Crystal  Space group  Case  Functional  Remark  Surface formation energy [J/m2]
ZrTiO4(100) slab  I-4m2  5.8 Å slab  PBEsol  doubtful: it includes the strain energy of another functional's geometry  0.87
NbW3Ti2C6  C2/m  (010) surface, 13.8 Å film  PBE  doubtful: it includes the strain energy of another functional's geometry  2.87
WP2  C2/m  (100) surface, 7.4 Å film  PBEsol  -  1.81
Mg2Cd2Se3Te(11-20) slab  P3m1  4.4 Å slab  PET-MAD-S 1.6 (machine-learned potential)  -  0.32
MgAg2La  Fm-3m  (110) surface, 7.6 Å film  PET-MAD-S 1.6 (machine-learned potential)  -  0.84
Si5C3  Cm  (010) surface, 6.4 Å film  PBEsol  -  1.26
In2GaAl2P5(11-20) slab  R3m  8.0 Å slab  SevenNet-0 (machine-learned potential)  -  0.61
TiCoCuAl  Pmm2  (110) surface, 6.5 Å film  SevenNet-l3i5 (machine-learned potential)  -  1.38